Calculated properties

| Formula | Symmetry | System | Theory | Remark | Result |
|---|---|---|---|---|---|
| 9.7 nm⁻² geminal-silanol α-quartz SiO2(0001) modified by 4.2 nm⁻² HCl | - | recoil ejection of Cl from the surface, kick along the outward normal to the Cl atom, which has no covalent bonds to the surface and lies 1.03 Å below the highest atom, 1.44 nm² cell at 0 K, one trajectory after a recoil of 2.07 eV, the departing fragment being the kicked atoms with any ligands that hung on them, less any that have broken away | r2SCAN molecular dynamics | may be off, as the trajectory didn't conserve energy well | magnetic moment within the departing fragment's atomic spheres at 155.8 fs 0.00 μB; magnetic moment within the departing fragment's atomic spheres at 193.09 fs 0.00 μB; magnetic moment within the departing fragment's atomic spheres at 243.39 fs 0.00 μB; magnetic moment within the departing fragment's atomic spheres at 294.81 fs 0.00 μB; magnetic moment within the departing fragment's atomic spheres at 342.34 fs 0.00 μB; magnetic moment within the departing fragment's atomic spheres at 394.16 fs 0.00 μB |
| HfZrO4 | Pc, no. 7 | defect pair of an aluminum atom occupying a hafnium lattice site and a lanthanum atom occupying a zirconium lattice site, polar orthorhombic phase, Hf and Zr in alternate (001) planes, charge -1, spin 1/2, about C1 symmetry, nucleus: Zr with 7 O at 2.06 to 2.28 Å, 2.14 Å from the atom with the most spin | hybrid DFT (HSE06) | this charge is never the stable one; the isotropic part is numerically unsure by about 3 MHz; the isotropic part lacks core polarization | ⁹¹Zr principal hyperfine coupling constant of smallest magnitude 13.7 MHz; ⁹¹Zr principal hyperfine coupling constant of intermediate magnitude 14.6 MHz; largest-magnitude principal value of the ⁹¹Zr hyperfine tensor 14.8 MHz |
| the gas-phase ligand exchange InCl3 + Si(CH3)3(N(CH3)2) → In(N(CH3)2)Cl2 + SiCl(CH3)3 | - | - | ωB97M-V//ωB97X-D3(BJ) | not checked against measurements | molar reaction enthalpy Δ_rH at T = 298 K 31.5 kJ/mol; ΔG of reaction at 100 °C and 1 bar 31.1 kJ/mol; ΔG of reaction at 200 °C and 1 bar 31.1 kJ/mol; ΔG of reaction at 300 °C and 1 bar 31.1 kJ/mol; ΔG of reaction at 400 °C and 1 bar 31.1 kJ/mol |
| monoclinic ZrO2 | P2_1/c, no. 14 | defect pair of a calcium atom occupying a zirconium lattice site and a vacant oxygen site, charge +1, spin 1/2, on the O site with 3 Zr at a mean 2.09 Å, about C1 symmetry, nucleus: O with 2 Zr at 2.15 to 2.25 Å and 1 Ca at 2.27 Å, with the most spin | r2SCAN on HSE06 geometries | this charge is never the stable one; in a test radical the isotropic part was over 25% off the all-electron value | a_iso(¹⁷O) -87.6 MHz; ¹⁷O anisotropic hfi parameter (A∥ − a)/2 -112 MHz |
| Ru(0001)-(2×2) with 0.25 ML of O in hcp sites | - | F atom (bonded to S, and to Ru of the surface; one of 2 alike) of intact adsorbed SF4, coverage 0.99 per nm² | r2SCAN ΔSCF on r2SCAN+rVV10 geometries | its lab check passed, but had no case like this; at best metastable, as a reacted form is lower; a bond of the surface opens | binding energy of the F 1s photoemission line (zero at the Fermi level, calibrated using one measured line) 683.88 eV |
| polar orthorhombic (Pca21) HfO2 with Nd on 6.25% of the cation sites and compensating vacancies on 1.56% of the O sites | - | clamped to the polar phase's (111) plane at 0% biaxial strain, in its own lowest orientation, one quasi-random Hf30Nd2O63 cell | DFT (PBEsol) | not checked against measurements | min(a_pc, b_pc, c_pc) 5.043 Å; middle pseudocubic lattice parameter 5.086 Å; longest pseudocubic axis 5.249 Å |
| dicobalt hexacarbonyl tert-butylacetylene adsorbed on Ge(100)-(2×1), with one OH and one H on each dimer, and every OH on the same side of the row | - | coverage 0.78 per nm², intact | HSE06-D3//r2SCAN+rVV10 | not checked against measurements | adsorption energy, defined as E(adsorbate/surface) − E(surface) − E(free adsorbate) -0.89 eV |
| a-InGaZnO (In:Ga:Zn = 1:2:1) | - | In atom (bonded to 5 O; to 6 O without the defect; 2.41 Å from the defect) at an O vacancy (charge 0; the missing O was bonded to 2 In and 1 Ga; nearest metals Zn at 1.5 Å, Ga at 1.8 Å, In at 2.2 Å, In at 2.4 Å and In at 3.7 Å) | LAK on r2SCAN geometries | such values missed their lab check, which had only other elements; a learned potential made the glass | ¹¹⁵In quadrupolar coupling constant C_Q -54 MHz |